DFT results

* PdCu (R-3m), on the lattice of PdAg: LDA mean density of states in a window of roughly ±0.2 eV centred on EF 0.547 states/eV per atom, average Fermi velocity 5.790 10⁵ m/s, polarization-averaged intraband plasma energy 5.965 eV, basal-plane Drude plasma energy ħω_p 6.184 eV, Drude ħω_p (c-axis component) 5.504 eV, orientationally averaged ρλ figure of merit 9.057 10⁻¹⁶ Ω m²
* hexagonal Hf3N (P6322, #182): PET-OMat-S (machine-learned potential) VRH shear modulus G 74.01 GPa, modulus of elasticity (Hill average) 188.7 GPa, elastic constant C11 227.0 GPa, elastic constant C12 102.5 GPa, elastic constant C13 84.71 GPa, elastic constant C33 259.8 GPa
* hexagonal Y3PtAl3Sn2 (P-62m, #189): optB88-vdW formation energy -0.83 eV atom⁻¹
* CoPdAgIn (Pmmm), on the lattice of PtPdAgIn: PBEsol net magnetization 0.30 Bohr magnetons per atom
* tetragonal Cs2SbOF5 (I4mm, #107), in the Cs2BiOF5 lattice: r²SCAN (remark: without LO-TO splitting) top zone-centre optical mode 795 1/cm
* 1T-VSe2 (P-3m1), +2% uniaxial strain along [0001], other dimensions held: MGGAC net magnetization 0.36 Bohr magnetons per atom
* orthorhombic Ca2Mg4Pd3Pt (Amm2, #38): PBEsol mean density of states in a window of roughly ±0.4 eV centred on EF 0.364 states/eV per atom, VRH shear modulus G 23.88 GPa, modulus of elasticity (Hill average) 64.23 GPa, max. Γ phonon freq. (computed cell) 335.1 1/cm, mixing enthalpy with respect to I4/mmm CaMg2Pt2 and I4/mmm CaMg2Pd2 -0.902 meV atom⁻¹, ν (Hill average) 0.345
* tetragonal AgCd2TlSe4 (I-42m, #121): HSE06 calculated minimum vertical band gap 0.681 eV